Crystal, Space group, Case, Theory, Result
TaCrSiC3, P3m1, in the unit cell of TaMoSiC3, TM, density of states within about 0.2 eV of the Fermi level 0.468 states/eV per atom; spin polarisation near the Fermi level 0.43 %; largest spin moment on one atom 1.943 μB
CaZr2Ir2, I4/mmm, -, LDA, density of states within about 0.2 eV of the Fermi level 0.732 states/eV per atom
CaVNiAs2, I-4m2, -, HSE06, density of states within about 0.2 eV of the Fermi level 0.177 states/eV per atom; spin polarisation near the Fermi level 14.70 %; largest spin moment on one atom 1.845 μB
Zr3Li3Cu2, P-62m, -, HSE06, density of states within about 0.2 eV of the Fermi level 0.580 states/eV per atom
TiTaAl6, P4/mmm, -, MS2, density of states within about 0.2 eV of the Fermi level 0.271 states/eV per atom
TaTi2Al4, I4/mmm, -, optB88-vdW, density of states within about 0.2 eV of the Fermi level 0.577 states/eV per atom
Ca2N2F, C2/c, (001)-plane biaxial strain: +1%, optB86b-vdW, density of states within about 0.2 eV of the Fermi level 0.285 states/eV per atom
RuPt2Li, P4/mmm, on the lattice of RuPt2Au, LAK, density of states within about 0.2 eV of the Fermi level 0.912 states/eV per atom; mean Fermi velocity 4.090 10⁵ m/s
LaAgMgIn4, P4/mmm, -, LDA, density of states within about 0.2 eV of the Fermi level 0.420 states/eV per atom
VTi2Se6, R-3, -, r²SCAN+D3(BJ)-ATM, density of states within about 0.2 eV of the Fermi level 0.411 states/eV per atom; spin polarisation near the Fermi level 70.14 %; largest spin moment on one atom 1.404 μB
SrPtBi2, Cmmm, -, HISS, density of states within about 0.2 eV of the Fermi level 0.138 states/eV per atom; shear modulus (Hill average) 20.03 GPa; Young's modulus (Hill average) 53.50 GPa; Poisson's ratio (Hill average) 0.336; longitudinal speed of sound in a polycrystal 2.863 km/s; transverse speed of sound in a polycrystal 1.423 km/s
NbVB8, C2/m, P = 6 GPa, LDA+SOC, density of states within about 0.2 eV of the Fermi level 0.313 states/eV per atom
Ir2PdGa3, P4/mmm, sheared by +3% between the [100] and [001] axes, SCAN, density of states within about 0.2 eV of the Fermi level 0.215 states/eV per atom
LiSnP, P6_3mc, in the unit cell of LiZnP, PBEsol, density of states within about 0.2 eV of the Fermi level 0.318 states/eV per atom
MoRuIrO6, P3m1, -, PBEsol+U, density of states within about 0.2 eV of the Fermi level 0.259 states/eV per atom; spin polarisation near the Fermi level 4.32 %; largest spin moment on one atom 1.884 μB
Zn2YSnN, P4/mmm, on the lattice of Mg2YSnN, PBEsol, "density of states within about 0.2 eV of the Fermi level 0.171 states/eV per atom; Drude plasma energy (mean over directions) 3.617 eV; Drude plasma energy (in the basal plane) 3.982 eV; Drude plasma energy (along c) 2.744 eV; resistivity times mean free path, ρλ (mean over directions) 30.04 10⁻¹⁶ Ω m²; resistivity times mean free path, ρλ (in the basal plane) 25.67 10⁻¹⁶ Ω m²"